Compound & Space group & System & Theory & Result & experimental value \\
\hline
monoclinic As2Se3 & P21/c & - & r2SCAN+rVV10 & crystal density 4.91 g/cm^3; ΔE vs. competing phases -34 meV atom⁻¹; E_coh per atom 2.98 eV/atom & density = 4.85 g/cm³ (monoclinic, single crystal, 293 K); As2Se3 (phase not stated): cohesive energy = 2.93 eV per atom (heats of formation) \\
Ta3Al3C & Fd-3m & - & r²SCAN & crystal density 10.45 g/cm^3; ΔE vs. competing phases 49 meV atom⁻¹; E_coh per atom 6.50 eV/atom; N(E_F) 0.39 per eV per atom & - \\
ThNi2 & Cmmm & no spin & r²SCAN & crystal density 10.68 g/cm^3; E_coh per atom 5.45 eV/atom; N(E_F) 1.036 per eV per atom & - \\
Ag2C6H3O4SBr·H2O & P21/c & - & r2SCAN+rVV10 & crystal density 3.40 g/cm^3; ΔE vs. competing phases 287 meV atom⁻¹; E_coh per atom 4.58 eV/atom & - \\
Pd4AuB & C2/c & - & r²SCAN & crystal density 12.28 g/cm^3; ΔE vs. competing phases -4 meV atom⁻¹; E_coh per atom 4.57 eV/atom; N(E_F) 0.30 per eV per atom & - \\
PbGaO2 & R-3m & - & r²SCAN & crystal density 9.09 g/cm^3; ΔE vs. competing phases 152 meV atom⁻¹; E_coh per atom 4.30 eV/atom; N(E_F) 0.08 per eV per atom & - \\
Ba7La16Cu4Pt4VO40 & P1 & - & HSE & crystal density 7.29 g/cm^3; ΔE vs. competing phases 103 meV atom⁻¹ & - \\
TiNb4C4 & C2/m & - & r²SCAN & crystal density 7.14 g/cm^3; ΔE vs. competing phases -16 meV atom⁻¹; E_coh per atom 7.53 eV/atom; N(E_F) 0.28 per eV per atom & - \\